First-principles data

crystal	system	theory	remark	binding energy of the Pt 4f7/2 photoemission line (zero at the Fermi level, calibrated using one measured line) [eV]	ΔBE(Pt 4f7/2) vs. the substrate peak [eV]
bare Pt(111) surface	surface Pt atom (bonded to H and 9 Pt; 0.1 Å above the adsorbate-free surface's top heavy atom; one of 3 alike) beside the adsorbed product of the step NH3 → NH2* + H* (NH3 dissociates at a bond to H), coverage 0.94 per nm²	PBEsol ΔSCF on r2SCAN+rVV10 geometries	the program warned about the relaxation's electronic state; the product may have lower forms	70.84	-0.23